We ran PBEsol on B3InNP3 (space group Pm) and found that its density of states within about 0.2 eV of the Fermi level is 0.190 states/eV per atom.